Simulation summary

## gas-phase dissociation Sn(OMe)3⁻ → Sn(OMe)2 + OCH3⁻
ωB97M-V//ωB97X-D3(BJ) results
remark: not checked against measurements
0 K dissociation energy: 2.80 eV

## gas-phase dissociation SeCl(NHMe)⁻ (in loosely held pieces) → SeCl⁻ + NHMe
ωB97M-V//ωB97X-D3(BJ) results
remark: not checked against measurements
0 K dissociation energy: 1.90 eV

## gas-phase dissociation TaF5(PH3)⁺ (in loosely held pieces) → TaF4(PH3) + F⁺
ωB97M-V//ωB97X-D3(BJ) results
remark: not checked against measurements
0 K dissociation energy: 13.73 eV

## gas-phase dissociation AlMe(OiPr)⁺ → Al(OiPr) + CH3⁺
ωB97M-V//ωB97X-D3(BJ) results
remark: not checked against measurements
0 K dissociation energy: 4.85 eV

## the gas-phase dissociation ZnMe(NEtMe)⁺ → Zn(NEtMe)⁺ + CH3
ωB97M-V//ωB97X-D3(BJ) results
remark: not checked against measurements
0 K dissociation energy: 3.22 eV

## gas-phase dissociation BMe2Cl⁻ → BMe2 + Cl⁻
ωB97M-V//ωB97X-D3(BJ) results
remark: not checked against measurements; the ion is at best metastable
0 K dissociation energy: 1.36 eV

## the gas-phase dissociation Nb(NtBu)Br3⁺ → Nb(NtBu)Br2⁺ + Br
ωB97M-V//ωB97X-D3(BJ) results
remark: not checked against measurements
0 K dissociation energy: 2.08 eV

## gas-phase release of a singly charged chlorine cation from GeCl2(NH3)⁺ to form GeCl(NH3)
ωB97M-V//ωB97X-D3(BJ) results
remark: not checked against measurements
0 K dissociation energy: 8.49 eV

## gas-phase dissociation ZrEtCl3⁺ → ZrCl3 + C2H5⁺
ωB97M-V//ωB97X-D3(BJ) results
remark: not checked against measurements
0 K dissociation energy: 1.82 eV

## the gas-phase dissociation SiMe3(SH)⁺ → SiMe2(SH)⁺ + CH3
ωB97M-V//ωB97X-D3(BJ) results
remark: not checked against measurements
0 K dissociation energy: 1.12 eV

## dissociation of CH2FCN⁺ into CH2F and CN⁺ in the gas phase, parent molecule: fluoroacetonitrile
ωB97M-V//ωB97X-D3(BJ) results
remark: not checked against measurements
0 K dissociation energy: 6.74 eV

## the gas-phase dissociation Si(SiCl3)Cl2⁺ → Si(SiCl3)Cl⁺ + Cl
ωB97M-V//ωB97X-D3(BJ) results
remark: not checked against measurements
0 K dissociation energy: 4.38 eV

## PtH⁺ formation from gaseous PtH2⁺ by neutral loss of H
ωB97M-V//ωB97X-D3(BJ) results
remark: not checked against measurements; spin-contaminated
0 K dissociation energy: 3.11 eV

## SiH3⁻ loss from Sn(SiH3)3⁻ to form Sn(SiH3)2 in the gas phase
ωB97M-V//ωB97X-D3(BJ) results
remark: not checked against measurements
0 K dissociation energy: 3.12 eV

## the gas-phase dissociation Hf(NCO)4⁻ → Hf(NCO)3⁻ + NCO
ωB97M-V//ωB97X-D3(BJ) results
remark: not checked against measurements
0 K dissociation energy: 5.31 eV

## the gas-phase dissociation Si(OH)3⁺ → Si(OH)2 + OH⁺
ωB97M-V//ωB97X-D3(BJ) results
remark: not checked against measurements
0 K dissociation energy: 9.60 eV

## gas-phase dissociation PCl2(OtBu)⁺ → PCl2⁺ + OtBu
ωB97M-V//ωB97X-D3(BJ) results
remark: not checked against measurements
0 K dissociation energy: 3.37 eV

## the gas-phase dissociation GaCl3(CO)⁺ → GaCl2(CO)⁺ + Cl
ωB97M-V//ωB97X-D3(BJ) results
remark: not checked against measurements
0 K dissociation energy: 0.93 eV

## gas-phase dissociation Ru(allyl)I(CO)2⁻ → Ru(allyl)(CO)2⁻ + I
ωB97M-V//ωB97X-D3(BJ) results
remark: not checked against measurements
0 K dissociation energy: 2.58 eV

## gas-phase dissociation Ga(NMe3)⁺ → Ga⁺ + NMe3
ωB97M-V//ωB97X-D3(BJ) results
remark: not checked against measurements
0 K dissociation energy: 1.69 eV

## gas-phase dissociation Zr(NCO)(OMe)3⁻ → Zr(OMe)3⁻ + NCO
ωB97M-V//ωB97X-D3(BJ) results
remark: not checked against measurements
0 K dissociation energy: 5.02 eV

## gas-phase dissociation SnCl3(acac)⁺ → SnCl2(acac) + Cl⁺, acac: acetylacetonato
ωB97M-V//ωB97X-D3(BJ) results
remark: not checked against measurements
0 K dissociation energy: 7.55 eV

## the gas-phase dissociation C2F3Cl⁻ → CF2CCl⁻ + F, parent molecule: chlorotrifluoroethylene
ωB97M-V//ωB97X-D3(BJ) results
remark: not checked against measurements
0 K dissociation energy: 2.83 eV

## the gas-phase dissociation ScCl2(NHMe)⁻ → ScCl2⁻ + NHMe
ωB97M-V//ωB97X-D3(BJ) results
remark: not checked against measurements
0 K dissociation energy: 3.57 eV